First-principles data

AlFeGa4 in I4/mcm by r2SCAN meta-GGA → minimum Fe–Al interatomic distance 2.40 Å, minimum Fe–Ga interatomic distance 2.59 Å
Y2CoCu3Ga4 in P-4m2 by r2SCAN meta-GGA → minimum Cu–Ga interatomic distance 2.38 Å, minimum Co–Ga interatomic distance 2.40 Å, minimum Y–Ga interatomic distance 3.11 Å
GePd2SbSr in P4/nmm by r2SCAN meta-GGA → minimum Pd–Ge interatomic distance 2.54 Å, minimum Pd–Sb interatomic distance 2.67 Å, minimum Sr–Ge interatomic distance 3.40 Å
F5TiTl in Imma by r2SCAN meta-GGA → minimum Ti–F interatomic distance 1.84 Å, minimum Tl–F interatomic distance 2.76 Å
As4FeIr in P2/m by r2SCAN meta-GGA → minimum Fe–As interatomic distance 2.33 Å, minimum Ir–As interatomic distance 2.48 Å
PRhRu in F-43m by r2SCAN meta-GGA → minimum Rh–P interatomic distance 2.39 Å, minimum Ru–P interatomic distance 2.39 Å
Al3CuGe2Ti3 in P-62m by r2SCAN meta-GGA → minimum Cu–Al interatomic distance 2.44 Å, minimum Al–Ge interatomic distance 2.53 Å, minimum Ti–Cu interatomic distance 2.59 Å
Pd4Si3Sr2Zn in P-4m2 by r2SCAN meta-GGA → minimum Pd–Si interatomic distance 2.46 Å, minimum Pd–Zn interatomic distance 2.53 Å, minimum Sr–Zn interatomic distance 3.28 Å
C13H11Cl2NO4 in P-1 by r2SCAN+rVV10 → minimum C–Cl interatomic distance 1.73 Å
SbZr5 in Cmmm by r2SCAN meta-GGA → minimum Zr–Sb interatomic distance 3.08 Å, nearest-neighbour spacing d(Zr–Zr) 3.08 Å
Ag6Ba2Sr in P6/mmm by r2SCAN meta-GGA → nearest-neighbour spacing d(Ag–Ag) 2.76 Å, minimum Sr–Ag interatomic distance 3.50 Å, minimum Ba–Ag interatomic distance 3.52 Å
Pt2RhTe6 in P-31m by r2SCAN+rVV10 → minimum Rh–Te interatomic distance 2.65 Å, minimum Pt–Te interatomic distance 2.70 Å
KAuPuS3 in Cmcm by r2SCAN+rVV10 → minimum Au–S interatomic distance 2.37 Å, minimum Pu–S interatomic distance 2.71 Å, minimum K–S interatomic distance 3.19 Å
Sr6Si5N2 in Pmmn by r2SCAN meta-GGA → minimum Si–N interatomic distance 1.74 Å, nearest-neighbour spacing d(Si–Si) 2.44 Å, minimum Sr–N interatomic distance 2.47 Å, minimum Sr–Si interatomic distance 3.03 Å
C2H4ONF in P-1 by r2SCAN+rVV10 → minimum H–N interatomic distance 1.01 Å, minimum C–H interatomic distance 1.09 Å, minimum C–O interatomic distance 1.25 Å, minimum C–F interatomic distance 1.40 Å
Al2F9Fe in P-3m1 by r2SCAN+U → minimum Al–F interatomic distance 1.80 Å, minimum Fe–F interatomic distance 1.92 Å